Computed values

According to optB88-vdW, the (110) surface of NbAs (space group I41md) (6.1 Å film) has a work function Φ of 4.06 eV.